1. monoclinic HfO2(001) ALD starting surface with 7.6 bridging hydroxyls (OH) per nm², reaction O-HfCl3* + H2O → O-HfCl2(OH)* + HCl (co-reactant's ligand exchange; following O-H* + HfCl4 → O-HfCl3* + HCl; the grafted Hf is bonded to two O and one OH of the surface; one surface proton has also moved), in-plane supercell area 1.06 nm²: HSE06-D3(BJ)//r²SCAN+rVV10 (remark: not checked against measurements) adsorption energy prior to reaction, negative for binding -1.14 eV, energy of reaction between isolated reactants and isolated products 0.45 eV, reaction energy from separated reactants to separated products, best site found 0.00 eV
2. amorphous Al2O3 with 7.2 OH/nm², reaction CF3COOH → C2O2F3* + H*, in-plane cell area 1.11 nm²: HSE06-D3(BJ)//r²SCAN+rVV10 (remark: not checked against measurements; one patch of a glass that a learned potential made; the slab has a lower form) energy change from isolated reactants to adsorbed products, surface annealed -1.75 eV